Calculated properties

Q: What does DFT-PBEsol give for Co1 Ru7 W2 [P3m1]?
A: The density of states within about 0.2 eV of the Fermi level is 0.893 states/eV per atom, the spin polarisation near the Fermi level is -2.53 % and the largest spin moment on one atom is 0.489 μB.

Q: What does vdW-DF-cx give for Mg2IrRhZn4 [Amm2]?
A: The density of states within about 0.2 eV of the Fermi level is 0.320 states/eV per atom.

Q: What does DFT-PBEsol give for O8 Pb5 Sn3 [I4mm]?
A: The volume is 18.8 Å³ per atom.

Task: estimate the DFT-PBEsol result for Cr2 Hf1 N1 [Cm] (remark: doubtful).
Answer: energy of formation -0.49 eV per atom